Simulation summary

- Si₂CN₄ [#41], potassium replacing carbon: DD-RSH-CAM (remark: this charge state isn't settled) shortest K–N bond length, q = 0 2.45 angstrom, potassium displacement from the lattice site in the 0 charge state 2.45 angstrom, shortest K–N bond length, q = -2 2.54 angstrom, potassium displacement from the lattice site in the -2 charge state 1.51 angstrom
- Al₇BN₈ [#8], interstitial potassium, an ordered alloy: HSE06 (remark: the guest may have taken a host atom's site) shortest K–N bond length, q = 0 2.39 angstrom
- wurtzite InN [#186], interstitial potassium: DD-RSH-CAM shortest K–N bond length, q = +1 2.37 angstrom
- Al₇GaN₈ [#8], potassium replacing aluminum, an ordered alloy, on the 2a site with 4 N neighbours at a mean 1.90 Å: r2SCAN shortest K–N bond length, q = -1 2.28 angstrom, potassium displacement from the lattice site in the -1 charge state 0.20 angstrom, shortest K–N bond length, q = -2 2.37 angstrom, potassium displacement from the lattice site in the -2 charge state 0.13 angstrom